Simulation summary

Within LDA, tetragonal Ga2Li2SiGe (space group No. 115) (remark: doubtful: it includes the strain energy of another functional's geometry) is found to have an energy relative to the composition-weighted average of LiGaSi and LiGaGe in their F-43m forms of 1.598 meV/atom.